DFT results

formula & symmetry & case & functional & remark & highest optical phonon frequency at Γ [cm^-1] \\
\hline
PtCu2Ga2 & R3m, No. 160 & - & PET-OMat-S (machine-learned potential) & without LO-TO splitting & 212 \\
CsCl-type ruthenium monoaluminide & - & -4.5% uniaxial strain along [001] & DFT (PBEsol) & without LO-TO splitting & 336 \\
LiBiGe2O6 & P4/mmm, No. 123 & at 9 GPa & PET-OMat-S (machine-learned potential) & without LO-TO splitting & 889 \\
Pb2HfTiO6 & P4/mmm & - & DFT (PBE) & without LO-TO splitting & 725 \\